{"formula": "YZr2Ru3", "sg": "P4/mmm", "xc": "DFT-r2SCAN", "volumetric mass density [g/cm3]": 8.80, "signed distance to the hull of all other phases (positive above) [meV per atom]": -6, "cohesive energy Ec [eV/atom]": 6.35, "D(EF) [per eV per atom]": 0.31}
{"formula": "tetragonal Pt5CoFe2", "sg": "No. 123", "case": "(112) slab, slab: large", "xc": "DFT-r2SCAN", "H adsorption energy (r2SCAN) [eV]": -0.47, "OOH adsorption energy using the regularized-restored SCAN (r²SCAN) functional [eV]": 3.511, "E_ads(H) − E_ads(OOH) (r²SCAN) [eV]": -3.98}
{"formula": "CsMo3Te3", "sg": "P63/m", "xc": "r2SCAN+rVV10", "heat of formation [eV/atom]": -0.61}
{"formula": "Ba4Ti3O10", "sg": "Cmce", "xc": "r2SCAN+rVV10", "magnetic moment per atom [μB per atom]": 0.00}